Simulation summary

According to HSE06, ordered W0.5Mo0.5STe [P3m1, #156] has a calculated energy gap of 0.87 eV.
At the LDA level, ordered GeS0.5Te0.5 [Pmc21, #26] (remark: doubtful: it includes the strain energy of another functional's geometry) shows an enthalpy of formation of -0.12 eV atom⁻¹.
At the PET-OMat-S (machine-learned potential) level, CsRbSnCl6 [R-3m, #166] (2 + 2 superlattice) shows a Hill-averaged shear modulus G_H of 4.46 GPa, a VRH Young's modulus of 11.45 GPa, a Poisson's ratio (Hill) of 0.283, a longitudinal sound speed in the polycrystalline material of 2.197 km s⁻¹, an aggregate shear-wave velocity V_S of 1.208 km s⁻¹ and a Debye temperature from elastic constants of 124.7 K.
At the PBE+D3(BJ) level, a nanosheet of GeSSe (two layers, turned 180°, Se over Se) shows an adhesion energy between the two layers of 0.355 J m-2.